DFT results

An H atom (neighbours Zn at 1.83 Å (which has 4 O), Zn at 1.88 Å (4 O); nearest O at 2.20 and 2.26 Å) with the most spin in its sphere at interstitial H (charge 0; as H on metal; nearest metals Zn at 1.8 Å, Zn at 1.9 Å, Zn at 2.6 Å, Ga at 2.6 Å and Zn at 3.0 Å) in amorphous In-Ga-Zn-O (In:Ga:Zn = 2:1:3) was studied in HSE06 on r2SCAN geometries (remark: a learned potential made the glass; the structure isn't a minimum in HSE06; this form is never the stable one in HSE06), where its ¹H a_iso equals 1000 MHz, its principal ¹H hyperfine coupling constant of least magnitude equals 999 MHz, its principal ¹H hyperfine coupling constant of intermediate magnitude equals 1000 MHz and its strongest principal hyperfine coupling to the hydrogen-1 nucleus equals 1001 MHz. The reaction Ru(EtCp)2 → C14H17Ru* + H* (by C-H scission; Ru(EtCp)2 = bis(ethylcyclopentadienyl)ruthenium) at a full inhibitor layer of ethanol (bound by EtOH → C2H5O* + ½ H2; 5.4 per nm²), less one molecule per cell, on bare Co(0001) surface (1.47 nm² of surface per supercell) was studied in r2SCAN+rVV10 (remark: not checked against measurements; the reference layer relaxed to a lower form), where its ΔE_rxn (separated reactants → adsorbed products) equals -0.07 eV. Within HSE06 ΔSCF on r2SCAN geometries, N on Si's site next to Sn on Si's site in diamond cubic Si (Fd-3m) (charge +1, atom: Sn with 1 N at 2.41 Å and 3 Si at 2.57 Å, part of the defect) (remark: such values missed their lab check, which had only other elements; one k-point can split like atoms by about 0.3 eV) is found to have a ΔE_B(Sn 3d) relative to Sn_Si (q = 0) of 1.21 eV. Within LDA, perovskite PbTiO3 ((001) film at +1% biaxial strain, space group Amm2, pseudocubic axes a ≤ b) (remark: not checked against measurements; the cell is polar, so this may be a frozen ferroelectric's response) is found to have a point-charge polarization with formal ionic charges of 45.2 μC/cm2. SiHMe(OEt)2 adsorbed on α-cristobalite SiO2(101) with 4.9 single silanols per nm² (molecularly adsorbed at 0.61 per nm²) was studied in rev-vdW-DF2//r2SCAN+rVV10 (remark: the same calculation in r2SCAN+rVV10 missed its lab check), where its binding energy to the surface (negative if bound) equals -0.99 eV. Within PBE0-D3(BJ), the gas-phase reaction SnCl2(NMe2)2 → SnCl2(NMe2) + NMe2 (remark: not checked against measurements) is found to have a bond dissociation energy at 298 K (as an enthalpy) of 196.7 kJ/mol and an entropy of reaction, ΔS_rxn (T = 298 K, P = 1 bar) of 214 J/(mol K). Within harmonic transition-state theory on rev-vdW-DF2, the surface step CHCCHCCH* + O* → CHCCHCC* + OH* on the (0001) face of ruthenium (remark: this method missed its lab check on barriers) is found to have a log10 of the forward rate constant in site⁻¹ s⁻¹ at 200 °C and unit coverages of -4.7, a log10 of the forward rate constant in site⁻¹ s⁻¹ at 300 °C and unit coverages of -1.5, a log10 of the forward rate constant in site⁻¹ s⁻¹ at 400 °C and unit coverages of 0.7 and a 300 °C reverse rate constant per site at unit coverages, log10(k/s⁻¹) of 5.0. Within r²SCAN, a Zn atom (bonded to 4 O; 3.79 Å from the defect) at an O vacancy holding one H (charge +1; as H on metal; the missing O was bonded to 1 In and 4 Zn; nearest metals Zn at 1.8 Å, Zn at 2.2 Å, In at 2.2 Å, Zn at 2.6 Å and Zn at 2.7 Å) in amorphous In-Zn mixed oxide with a molar In-to-Zn ratio of 1:5 (remark: such values missed their lab check; a learned potential made the glass; the sign means little, as η is near 1) is found to have a ⁶⁷Zn quadrupole coupling constant (C_Q) of -18.4 MHz and an EFG asymmetry parameter η of 0.95. the strontium–molybdenum neutral-atom pair in isolation (strontium projectile, molybdenum target at rest, energies in the laboratory system, classical scattering by the repulsive branch of the lowest state identified) was studied in scalar-relativistic r2SCAN (remark: not checked against measurements), where its S_n(E = 191 eV) equals 458 eV Å², its S_n(E = 574 eV) equals 879 eV Å², its S_n(E = 1913 eV) equals 1600 eV Å² and its S_n(E = 5740 eV) equals 2480 eV Å². Within HSE06 on r2SCAN geometries, a Ga atom (bonded to 5 O; to 4 O without the defect; 2.40 Å from the defect) at interstitial H (charge +1; as a hydroxyl; nearest metals Ga at 2.4 Å, Ga at 2.7 Å, Zn at 2.7 Å, Ga at 2.8 Å and Ga at 3.2 Å) in InGaZnO4 (amorphous) (remark: such values missed their lab check; a learned potential made the glass; includes a lasting rearrangement of the glass) is found to have a C_Q(⁷¹Ga) of -9.5 MHz. Within r²SCAN, the (Al_{Hf}–V_{O}) defect complex in monoclinic hafnium zirconate (HfZrO4) (#7) (chemically ordered alloy, most stable configuration at every charge state) (remark: not checked against measurements) is found to have a lowest eigenvalue of the elastic dipole tensor in charge state -1, with the Fermi level at the VBM (positive for lattice expansion) of -13.6 eV, a median eigenvalue of P_ij for q = -1 and E_F = E_v (positive = lattice expansion) of -10.0 eV and a maximum principal elastic dipole, charge -1, E_F − E_VBM = 0 (positive for expansion) of 0.1 eV. A Zn atom (bonded to 5 O; 2.60 Å from the defect) at interstitial H (charge +1; as a hydroxyl; nearest metals Zn at 2.4 Å, Ga at 2.4 Å, Ga at 2.5 Å, Ga at 2.5 Å and Zn at 2.6 Å) in amorphous In-Ga-Zn-O (In:Ga:Zn = 1:3:6) was studied in HSE06 on r2SCAN geometries (remark: such values missed their lab check; a learned potential made the glass; includes a lasting rearrangement of the glass), where its ⁶⁷Zn quadrupole coupling constant (C_Q) equals 21.3 MHz. Within HSE06, the (B_{Si}–V_{N}) defect complex in beta-trisilicon tetranitride (charge +1, spin 1/2, on the N site with 3 Si at a mean 1.73 Å, about Cs symmetry, nucleus: N with 3 Si at 1.70 to 1.75 Å, 1.7 Å from the atom with the most spin, mean of 2 alike) (remark: this charge is never the stable one) is found to have a ¹⁴N Fermi contact hyperfine constant of 7.41 MHz, a ¹⁴N dipolar HFCC A_dip (A∥ = A_iso + 2A_dip) of 1.99 MHz, an e²Qq/h (¹⁴N) of -2.28 MHz, an EFG asymmetry parameter η of 0.23, a N↑ − N↓ in the atom's Voronoi cell of 0.037 electrons and a s-projected spin magnetization within the atom's PAW sphere of 0.003 electrons. Within r²SCAN, a C dangling bond (backed by three Si, a C adatom over a second-layer C) near the interface of SiO2 on the polar faces of 4H-SiC (0.4 Å inside the amorphous SiO2 layer from interface 1, which it forms with the Si face ((0001)) of 4H-SiC) (remark: one site in one model; one charge is only metastable; the same calculation in HSE06 missed its lab check) is found to have a thermodynamic charge-state transition energy (0/-1) measured from the valence band top of 4H-SiC of 2.85 eV. the reaction N2H4* + Cl* → NH2NH* + HCl* on N/Ti-terminated TiN(100) was studied in harmonic transition-state theory on RPBE//rev-vdW-DF2 (remark: freeing the products takes more than this barrier; only an estimate, as no saddle converged; a reactant or product has no intact minimum), where its log10 of the forward rate constant in site⁻¹ s⁻¹ at 200 °C and unit coverages equals -0.3, its log10 of the forward rate constant in site⁻¹ s⁻¹ at 300 °C and unit coverages equals 2.3 and its log10 of the forward rate constant in site⁻¹ s⁻¹ at 400 °C and unit coverages equals 4.1. Within RPBE on rescaled r2SCAN geometries, a free-standing 0.63 nm diameter [001] nanowire of tetragonal moly disilicide (MoSi2) (#139) (wire stoichiometry Mo6Si12, 18 atoms in the 1D unit cell) is found to have a g(E_F), electronic density of states per atom at the Fermi level of 0.915 states/(eV atom). Pd_{Hf} in monoclinic hafnium dioxide (#14) was studied in G₀W₀@r2SCAN + r2SCAN relaxation energies (remark: less sure for a partly filled d or f shell; the host's gap may be too narrow; not converged with the cell's size; not checked against measurements), where its ε(2-/3-) − E_v equals 4.45 eV. Within r2SCAN+rVV10, a C atom (in C5H5Ru; bonded to H, 2 C and Ru; one of 5 alike) of the adsorbed product of the step RuCp2 → Ru(C5H5)* + C5H5* on pristine Pt(111) (areal coverage of 0.94 per square nanometer) (remark: the program warned about the relaxation's electronic state; the product may have lower forms) is found to have a r(C-H) of 1.08 Å, a minimum C–C bond length of 1.43 Å, a longest C–C bond of 1.44 Å, a r(C-Ru) of 2.17 Å and a z coordinate relative to the highest non-hydrogen atom of the slab without adsorbate of 3.8 Å. Within harmonic transition-state theory on rev-vdW-DF2, the decomposition of surface-bound CH3NH2 to surface-bound CH3NH and hydrogen adatom on Rh(111) (remark: this method missed its lab check on barriers) is found to have a log10 of the forward rate coefficient in s⁻¹ at 200 °C of 1.8, a log10 of the forward rate coefficient in s⁻¹ at 300 °C of 3.9, a log10 of the forward rate coefficient in s⁻¹ at 400 °C of 5.3, a 300 °C reverse rate constant per site at unit coverages, log10(k/s⁻¹) of 4.0 and a log10 of the probability of reaction per surface impingement from the gas at 300 °C of -1.6. the third transition state in the aqueous cleavage of the Si-O bond of Si(OH)F2-OSi(OH)3 (a cluster model of SiO2) by water (helped by H3PO4) (3 further explicit waters, etchant at 1 mol/L, associative path; at this point: H transfer) was studied in ωB97M-V/SMD//B3LYP-D4, where its Wiberg index of the scissile Si–O bond to the leaving group equals 0.43, its intrinsic atomic orbital (IAO) charge on the Si center equals 1.98 e and its leaving-oxygen IAO charge equals -0.92 e. Within rev-vdW-DF2, Mg in place of one Si atom 3.5 Å below the Ni-terminated δ-Ni2Si(100) surface (axes b < a < c) (remark: this method missed its lab check on pure metals; the clean slab may be magnetic) is found to have a reaction energy ΔE for host + Mg(s) → Mg-substituted host + Si(s) of 1.38 eV. the reaction Hf(N(CH3)2)4(NH)* → Hf(N(CH3)2)4* + NH* on Hf/N-terminated HfN(100) was studied in rev-vdW-DF2 (remark: this method puts whole depositions too far uphill; the program warned about an electronic state), where its reaction energy relative to isolated adsorbed species, without coadsorbate interactions equals 1.81 eV. Within ωB97M-V//ωB97X-D3(BJ), the gas-phase dissociation SiH2(NHtBu)⁺ → SiH2 + NHtBu⁺ (rearranged) (remark: not checked against measurements) is found to have a dissociation energy D_0 of 1.92 eV. The reaction RuCpEt(CO)2 → Ru(C5H5)Et(CO)* + CO* (RuCpEt(CO)2 = dicarbonyl(cyclopentadienyl)(ethyl)ruthenium) on bare C54 TiSi2(001) surface (1.57 nm² of surface per supercell) was studied in RPBE//r2SCAN+rVV10 (remark: r2SCAN+rVV10 missed its lab check on barriers; a higher saddle may lie on the way; other bonds change too; the slab has a lower form), where its transition-state energy relative to the separated reactants equals 0.18 eV.